Computed values

r2SCAN gives tungsten in contact with cadmium selenide (000-1) an interface energy of 1.75 J/m².
r2SCAN gives lithium in contact with cadmium selenide (0001) an interface energy of -3.94 J/m².
r2SCAN predicts that copper diselenide in contact with aluminum nitride (0001) has an interface energy of 1.58 J/m².
r2SCAN predicts that HfZn<sub>2</sub> in contact with 6H-SiC (0001) has an interface energy of 0.82 J/m².
r2SCAN gives WIr in contact with indium arsenide (001) an interface energy of 1.30 J/m².
r2SCAN predicts that Be on F-terminated diamond(111) has an interface energy of -4.09 J/m².
r2SCAN gives TiRu in contact with silicon (001) an interface energy of 0.98 J/m².
r2SCAN predicts that Hf<sub>5</sub>Ga<sub>3</sub> in contact with CdZnTe<sub>2</sub> (001) has an interface energy of 0.35 J/m².
r2SCAN gives PtCoO2 on Ga2AsSb(001) an interface energy of -1.88 J/m².
r2SCAN gives nitinol in contact with silicon (111) an interface energy of -0.37 J/m².
r2SCAN gives Pt<sub>3</sub>Zn in contact with zinc oxide (0001) an interface energy of 1.29 J/m².
r2SCAN predicts that dicobalt silicide in contact with aluminum arsenide (001) has an interface energy of 1.57 J/m².